First-principles data

cubic TiN (space group Fm-3m, #225), under uniaxial compression along [100], all other stress components relaxed / r²SCAN / separation of the titanium–nitrogen neighbours most extended by the load at 10% applied compressive strain 2.164 angstrom / separation of the titanium–nitrogen neighbours most extended by the load at 12% applied compressive strain 2.175 angstrom